r2SCAN+D3(BJ) gives InSbPAs (Pmm2, No. 25) (remark: doubtful) a DOS within ~0.2 eV of EF of 0.232 states/eV per atom and a Fermi velocity averaged over the Fermi surface of 6.254 10⁵ m/s.
PBE predicts that Pd4GeSi3 (Pm, No. 6) has a DOS within ~0.2 eV of EF of 0.267 states/eV per atom.
r2SCAN gives RuCu2Al6 (I4/mmm) (at 3 GPa) a DOS within ~0.2 eV of EF of 0.392 states/eV per atom.
PW91 gives CdSnSb2 (P3m1, No. 156) (+3% uniaxial strain along [0001], other dimensions held) a DOS within ~0.2 eV of EF of 0.292 states/eV per atom.
PBE predicts that Hf2CN (P4/mmm, No. 123) (-2.4% biaxial strain in the (001) plane) has a DOS within ~0.2 eV of EF of 0.219 states/eV per atom, a Fermi velocity averaged over the Fermi surface of 9.032 10⁵ m/s, a strain energy Es of 30.01 meV per atom and an average in-plane stress (tensile positive) of -17.32 GPa.
RPBE gives a sheet of FeBr2 a DOS within ~0.2 eV of EF of 1.064 states/eV per atom, a spin polarization around the Fermi energy of -100 % and a largest local spin magnetic moment μ_spin of 3.423 Bohr magnetons.
SCAN predicts that TiHf2Si6 (C222, No. 21) (on the lattice of TiTa2Si6) has a DOS within ~0.2 eV of EF of 0.342 states/eV per atom.
PBEsol+D3(BJ) gives AuSn2Bi2 (C222, No. 21) a DOS within ~0.2 eV of EF of 0.535 states/eV per atom.
PBEsol predicts that a freestanding sheet of VFeBr6 (+1.6% biaxial strain in its plane) (remark: not the ground state) has a DOS within ~0.2 eV of EF of 1.473 states/eV per atom, a spin polarization around the Fermi energy of 15.05 %, a largest local spin magnetic moment μ_spin of 3.589 Bohr magnetons, a strain energy Es of 1.989 meV per atom and an average in-plane stress σ2D (+ tensile, − compressive) of 0.480 N/m.
LDA (VWN) gives TiIrO4 (Cmmm, No. 65) a DOS within ~0.2 eV of EF of 0.367 states/eV per atom.
LDA gives RuAl (P-6m2, No. 187) (on the lattice of RuIr) a DOS within ~0.2 eV of EF of 0.790 states/eV per atom.
WC predicts that NbRu2Co (P4/mmm, No. 123) has a DOS within ~0.2 eV of EF of 1.078 states/eV per atom and a Fermi velocity averaged over the Fermi surface of 4.071 10⁵ m/s.